DFT results

r2SCAN with a full core hole predicts that an O atom (neighbours Zn at 1.94 Å (which has 4 O), Zn at 2.04 Å (4 O), In at 2.17 Å (6 O), In at 2.45 Å (4 O); 3.85 Å from the defect) at an O vacancy (charge 0; the missing O was bonded to 1 In and 2 Zn; nearest metals Zn at 1.7 Å, In at 1.8 Å, Zn at 2.3 Å, Zn at 3.4 Å and Zn at 3.5 Å) in a-In-Zn-O (cation ratio In:Zn = 1:1) (broadening width 1 eV, energies corrected to reproduce the experimental peak in ZnO) (remark: not checked against measurements; a learned potential made the glass; the structure isn't a minimum in HSE06) has a peak cross-section of the O K-edge absorption (the only peak) of 0.92 Mb.
r2SCAN on r2SCAN+rVV10 geometries gives intact adsorbed aniline on hydroxylated (1̄11) surface of monoclinic HfO₂ (2.3 terminal OH/nm², 2.3 bridging OH/nm², 2.3 H₂O/nm²) (surface coverage 0.76 nm⁻²) a shift of the vacuum level by the adsorbate (relative to the adsorbate-free surface) of -0.45 eV.
rev-vdW-DF2 gives the reaction Ir(CH2CHCHCH2)(Cp)* → Ir(CH2CHCCH2)(Cp)* + H* on Ir(211) precovered with 7.7 NH per nm² (surface cell area 1.82 nm²) (remark: this method missed its lab check on clean surfaces' barriers; the barrier may be too high, as the path starts above the reactants' lowest state; the clean surface was searched harder than the layer; it binds differently on the clean surface) an energy of the transition state less that on the clean surface, both relative to the gas of 3.26 eV.
HSE06 on r2SCAN geometries gives cubic SrTiO₃ (Pm-3m) containing 2.1×10²¹ cm⁻³ substitutional Sb on Ti sites (12.5% site fraction) (periodic charge-neutral doping, pristine r2SCAN lattice constants, SOC not included) (remark: this method missed its lab check; forms that distort the whole host were lower) a calculated change in the band gap on doping (between the host-like band edges) of 0.319 eV.
PBEsol at r2SCAN's lattice predicts that a pair made of boron substituting for gallium and arsenic substituting for nitrogen in GaN (gallium(III) nitride) (charge +1, Cs symmetry, local vibrational mode: the highest of 7) has a harmonic wavenumber of 814 cm-1.
HSE06 hybrid DFT predicts that a near-interfacial V_Si center in a Si₃N₄-on-Si(111) stack (7.0 Å on the Si side of interface 1, site bonded to 4 Si atoms) (remark: one site in one model; one charge is only metastable; this method missed its lab check) has a vertical level above valence band of Si (charge +2 to +1) of 0.09 eV, a relaxation energy after the vertical transition (charge +2 to +1) of 0.19 eV, a vertical level above valence band of Si (charge +1 to +2) of -0.43 eV, a relaxation energy after the vertical transition (charge +1 to +2) of 0.33 eV and a mass-weighted displacement ΔQ between the charge states (+2/+1) of 5.7 amu^½ Å.
PBEsol on r2SCAN geometries gives one impact of a neutral 25 eV Kr atom on initially bare Si(100), with buckled dimers (p(2×2)), after adding 13.5 F per nm² (incident along the normal, on a line that passes 0.72 Å from F 1.0 Å above the top and 1.81 Å from Si 0.2 Å below the top, slab at 0 K, at the moment of the greatest force on the projectile) (remark: not checked against measurements; one trajectory, not a mean) a potential energy (relative to the slab at rest and the projectile far away) of 6.28 eV.
HSE06 ΔSCF predicts that a Si atom (bonded to 4 O at 1.57 to 1.65 Å; 3.5 Å from the defect's centre; 0.9 Å into the amorphous SiO2 from the interface) at an O vacancy with 2 Al in place of Hf and Zr beside it (charge 0; 1.1 Å into the orthorhombic Hf0.5Zr0.5O2 from the interface) in a stack of o-Hf₀.₅Zr₀.₅O₂(100) on a-SiO₂ (remark: atoms' shifts narrowly missed their lab check; one small model of the interface; the alloy is an ordered stand-in; the frozen core made Si's shifts 12% too large in test molecules) has a core-level Si 2p binding-energy shift (relative to the mean line inside the amorphous SiO2 without the defect) of 0.19 eV.
optB88-vdW on rev-vdW-DF2 geometries predicts that an ordered monolayer of the carboxylic acid C7H6O2 (R-COOH → RCOO* + H*, R = phenyl, H* on a surface anion) on clean rutile SnO₂(110) (coverage 3.11 molecules nm⁻², 2 per surface cell) (remark: this kind of calculation missed its lab check; sensitive to the slab's thickness; such changes were mostly too negative) has a change in work function on coating (the step in the vacuum level, with no band bending) of -2.23 eV.
r2SCAN ΔSCF predicts that a Zn atom (neighbours O at 1.93, 2.01 and 2.09 Å; H at 1.63 Å; nearest metal In at 3.14 Å; 1.63 Å from the defect) at an O vacancy holding one H (charge -1; as H on metal; the missing O was bonded to 4 Zn; nearest metals Zn at 1.6 Å, Zn at 1.8 Å, Zn at 1.8 Å, Zn at 2.3 Å and Zn at 3.1 Å) in amorphous indium gallium zinc oxide with an atomic ratio of In:Ga:Zn = 1:3:6 (remark: not checked against measurements; a learned potential made the glass; metals trap two of the electrons, and in HSE06 such forms are almost never as stable as charge +1; without the cell's charged background, about 0.2 eV higher per unit of positive charge) has a core-level Zn 2p binding-energy shift (relative to its element's mean in the defect-free film) of -0.05 eV.
HSE06 on r2SCAN geometries predicts that an O atom (bonded to 1 In, 1 Ga and 1 Zn; 3.39 Å from the defect) at an O vacancy with one H 3.4 Å away (charge -1; as H on metal; the missing O was bonded to 3 In and 1 Ga; the metals nearest to the vacant site are Ga at 1.5 Å, Zn at 1.9 Å, Ga at 2.2 Å, Zn at 3.2 Å and Ga at 3.3 Å) in glassy InGaZnO₄ (remark: such values missed their lab check; a learned potential made the glass; metals trap two of the electrons, and in HSE06 such forms are almost never as stable as charge +1) has a quadrupole coupling C_Q of ¹⁷O of 4.33 MHz.
r2SCAN+rVV10 predicts that a free-standing (101) film of 6 cation layers cut from tetragonal (P42/nmc) ZrO2 (indexed on a 3.6 × 3.6 × 5.2 Å cell, bare, doped with 2 La for Zr and 1 O vacancy per 45 Å² cell, dopants in the outermost cation layer) (remark: not checked against measurements) has a mean change on doping in the bond vectors of cation layer 1 (counted from the face near the dopants) of 0.44 Å, a mean change on doping in the bond vectors of cation layer 2 (counted from the face near the dopants) of 0.43 Å, a mean change on doping in the bond vectors of cation layer 3 (counted from the face near the dopants) of 0.10 Å, a mean change on doping in the bond vectors of cation layer 4 (counted from the face near the dopants) of 0.03 Å, a mean change on doping in the bond vectors of cation layer 5 (counted from the face near the dopants) of 0.02 Å and a mean change on doping in the bond vectors of cation layer 6 (counted from the face near the dopants) of 0.05 Å.
r2SCAN on r2SCAN+rVV10 geometries gives a surface O atom (bonded to 3 Cu, and to Si of the adsorbate; level with the adsorbate-free surface's top heavy atom) beside reacted SiMe3Cl (split into C3H9Si (on Cu and O) and Cl (on Cu)) on clean Cu₂O(111) slab (surface coverage 0.81 nm⁻²) (remark: another termination may be more stable; the surface is metastable, as it has a lower form; includes a rearrangement of the slab; other products may be lower) a Bader charge of O (ground state) of -1.38 e and a Bader charge of O (with the core hole, counting its charge) of -0.88 e.
r2SCAN+rVV10//rev-vdW-DF2 predicts that MoOCl₄ on CH₃-precovered (6.5 nm⁻²) Si-terminated tetragonal MoSi₂(112) (surface cell area 1.24 nm²) (remark: the same calculation in rev-vdW-DF2 missed its lab check on clean surfaces; the surface itself rearranges; the layer rearranges into a higher form than its reference, and a lower one may exist; an adsorbed state may be short-lived; the layer has a lower arrangement that the search missed; may include a further rebuilding of the surface) has an adsorption energy (negative if bound) of -1.80 eV.
r2SCAN on r2SCAN+rVV10 geometries predicts that one triplet O2 molecule in Y₂O₃ with an amorphous structure (remark: not checked against measurements; a learned potential made the glass; the search can miss sites where the gas takes an electron or reacts; in some cells counted from a lower form of the glass, or the gas is partly an ion, which semilocal DFT favours, or some of the gas's spin passes to the glass, or another electronic state may be lower) has a solution energy at the lowest site (from the free gas, negative if bound, median over 5 cells) of 0.42 eV.
HSE06 on r2SCAN+rVV10 geometries predicts that ZB GaN containing 12.5% zinc and 12.5% germanium (cation basis) (cell and ions relaxed to zero stress, single Ga₃₆Zn₆Ge₆N₄₈ SQS cell) (remark: this method missed its lab check) has a calculated band gap (counting any defect levels) of 2.47 eV.